DFT results

- Li7PH4 (space group I4/mmm, no. 139): r²SCAN compression modulus 33 GPa
- In6Pd2Rh3 (space group P4/mmm, no. 123): GGA-PBE compression modulus 120 GPa
- AlOsU (space group Cmcm, no. 63): r²SCAN compression modulus 150 GPa
- ThOTe (space group P4/nmm): r²SCAN compression modulus 35 GPa
- Mn2GeO6 (space group P-31m, no. 162): r²SCAN compression modulus 257 GPa
- InPd2Y2 (space group P4/mbm, no. 127): r²SCAN compression modulus 92 GPa
- EuMg2Bi2 (space group P-3m1): r²SCAN compression modulus 38 GPa
- AuTlRb2S2 (space group C2, no. 5): r2SCAN+rVV10 compression modulus 21 GPa
- Ni8HfCeB2 (space group P6/mmm, no. 191): r²SCAN compression modulus 192 GPa
- ZrFe2P2 (space group Pnma): r²SCAN compression modulus 222 GPa
- K2P3 (space group Fmmm, no. 69): r2SCAN+rVV10 compression modulus 21 GPa
- CrMoTiB6 (space group R3m, no. 160), no spin: r²SCAN compression modulus 287 GPa